With PBE+D3(BJ), we obtain for a 2D sheet of MgBrI (space group P3m1) (1-layer) a mean distance to the closest neighbouring atom of 2.777 Å, a thickness between the outermost atoms of 3.190 Å and a cell length a of 3.990 Å. With PBE, we obtain for the (11-20) surface of YAlO3 (space group R-3c) (5.3 Å film) a mean distance to the closest neighbouring atom of 1.928 Å, a film thickness t from the outermost nuclear positions of 4.489 Å and a minimum atomic pair distance r_min of 1.816 Å. Calculations on the (110) surface of thortveitite-type In2Ge2O7 (space group C2/m) (10.6 Å film) with PBE yield a mean distance to the closest neighbouring atom of 1.847 Å, a film thickness t from the outermost nuclear positions of 9.928 Å and a minimum atomic pair distance r_min of 1.759 Å. Calculations on the (100) face of Pd2GeSi (space group Pmn21) (t_film = 3.5 Å) with PBEsol yield a mean distance to the closest neighbouring atom of 2.330 Å, a film thickness t from the outermost nuclear positions of 2.326 Å and a minimum atomic pair distance r_min of 2.269 Å. Calculations on the (010) face of Ga5P2As3 (space group Cm) (t_film = 3.9 Å) with PBEsol yield a mean distance to the closest neighbouring atom of 2.337 Å, a film thickness t from the outermost nuclear positions of 2.726 Å and a minimum atomic pair distance r_min of 2.285 Å. Calculations on the (0001) face of Ga2Li3 (space group R-3m) (t_film = 4.6 Å) with PBEsol yield a mean distance to the closest neighbouring atom of 2.597 Å, a film thickness t from the outermost nuclear positions of 4.000 Å and a minimum atomic pair distance r_min of 2.582 Å. Calculations on the (010) face of Al6AuPtLa2 (space group Cm) (t_film = 6.5 Å) with PBEsol yield a mean distance to the closest neighbouring atom of 2.636 Å, a film thickness t from the outermost nuclear positions of 4.552 Å and a minimum atomic pair distance r_min of 2.408 Å. Calculations on the (11-20) surface of Ti2CO (space group R-3m) (6.0 Å film) with PBEsol yield a mean distance to the closest neighbouring atom of 2.029 Å, a film thickness t from the outermost nuclear positions of 4.612 Å and a minimum atomic pair distance r_min of 1.994 Å. Calculations on the (100) face of CuLaOTe (space group P4/nmm) (t_film = 8.3 Å) with PBEsol yield a mean distance to the closest neighbouring atom of 2.392 Å, a film thickness t from the outermost nuclear positions of 6.515 Å and a minimum atomic pair distance r_min of 2.210 Å. With PBE, we obtain for a 2D sheet of LaOBiSeS a mean distance to the closest neighbouring atom of 2.556 Å, a thickness between the outermost atoms of 11.58 Å, a cell length a of 4.104 Å, a nearest-neighbor distance averaged over S atoms of 2.515 Å and a nearest-neighbor distance averaged over Se atoms of 2.962 Å. With r2SCAN, we obtain for the (11-20) surface of HgZnSeTe (space group P3m1) (6.5 Å film) a mean distance to the closest neighbouring atom of 2.507 Å, a film thickness t from the outermost nuclear positions of 4.640 Å and a minimum atomic pair distance r_min of 2.377 Å. With r2SCAN, we obtain for the (101) surface of Hf2N2O (space group I4/mmm) (3.7 Å film) a mean distance to the closest neighbouring atom of 1.977 Å, a film thickness t from the outermost nuclear positions of 1.861 Å and a minimum atomic pair distance r_min of 1.951 Å.